* low-cristobalite SiO$_2$(101) (single-silanol coverage: 4.9 nm⁻²), band of the O-H stretch of OH bonded to Ga (2 modes per cell) at the reacting site before the step Ga-O-H* + HfCl4 → Ga-O-HfCl3* + HCl (earlier: GaMe3 binds at O-H and loses Me as CH4, then H2O replaces the grafted group's Me with OH, releasing CH4 (twice)), lateral cell size 1.6 nm²: rev-vdW-DF2 bond length averaged over the stretching bonds 0.971 angstrom